Calculated properties

Crystal & Space group & Case & Theory & Density of states within about 0.4 eV of the Fermi energy [states/eV per atom] \\
\hline
NbNi₂Al & P4/mmm, No. 123 & Au on the Ni site, 5% Au-doped & r²SCAN+SOC & 0.670 \\